Calculated properties

DFT-r2SCAN gives a Zn atom (bonded to 4 O; to 5 O without the defect; 2.56 Å from the defect) at an O vacancy holding one H (charge -1; as H on metal; the missing O was bonded to 1 In and 3 Zn; nearest metals Zn at 1.7 Å, Zn at 1.9 Å, Zn at 2.6 Å, In at 3.1 Å and Ga at 3.3 Å) in InGaZnO4 in the amorphous state (remark: such values missed their lab check; a learned potential made the glass; metals trap two of the electrons, and in HSE06 such forms are almost never as stable as charge +1; the sign means little, as η is near 1) a ⁶⁷Zn quadrupolar coupling constant C_Q of -23.6 MHz and a quadrupolar asymmetry parameter η_Q of 0.91.